[r2SCAN+rVV10] α-cristobalite SiO2(101) slab bearing 4.9 single silanols (≡Si-OH) per square nanometer of surface, band of the Si-O stretch of OH bonded to Si (mixed with the motion of the slab's own bonds; 2 modes per cell) at the reacting site after the step Hf-O-H* + SiCl4 → Hf-O-SiCl3* + HCl (earlier: HfCl4 binds at O-H and loses Cl as HCl, then H2O replaces the grafted group's Cl with OH, releasing HCl (three times)), lateral cell size 1.6 nm² (remark: such values missed their lab check in r2SCAN+rVV10; the product may have lower forms): ν̃_harm of the band's lowest-wavenumber component = 949 1/cm, highest harmonic frequency in the band = 979 1/cm